Computed values

crystal, space group, functional, result
tetragonal VNb₂, "I4/mmm, #139", optB88-vdW, density of states within about 0.2 eV of the Fermi level 1.619 states/eV per atom; mean Fermi velocity 3.831 10⁵ m/s
tetragonal Ti₃Pd₂, "I4/mmm, #139", PET-MAD-S 1.6 (machine-learned potential), shear modulus (Hill average) 49.60 GPa; Young's modulus (Hill average) 131.6 GPa; elastic constant C11 159.1 GPa; elastic constant C12 108.5 GPa; elastic constant C13 112.0 GPa; elastic constant C33 154.8 GPa